First-principles data

crystal & case & theory & remark & result \\
\hline
atomic H adsorbed on Al/Ni-terminated NiAl(110) precovered with 3.7 (Cp) per nm² & periodic surface cell of 1.64 square nanometres & rev-vdW-DF2 & this method missed its lab check on clean surfaces & ΔE$_{f}$ (vs. H$_{2}$(g)) -0.29 eV \\
B/Lu co-substituted wurtzite AlN with cation-site fractions of 4.17% B and 4.17% Lu & zero stress, one Al$_{44}$B$_{2}$Lu$_{2}$N$_{48}$ special quasirandom structure (SQS) & r2SCAN & - & √(C$_{33}$^D/ρ) 10.31 km/s \\